Simulation summary

manganic oxide (C2/c, no. 15) by r²SCAN+U -> magnetization M 0.00 μB per atom
NiPt2 (I4/mmm, no. 139) by r2SCAN meta-GGA -> magnetization M 0.56 μB per atom